Simulation summary

formula; symmetry; system; theory; calculated band gap [eV]
In4La2PtLi; Pm; -; GGA-PBEsol; 0.00
ordered Ba0.5Sr0.25Ca0.25(110) surface; F-43m, cubic; 16.6 Å thick film; r²SCAN; 0.00
Cd2Al8Sb2AsP5Se2; Pm; -; HSE; 1.34
Fr4Mg2SeS3; Cm; -; HSE; 3.03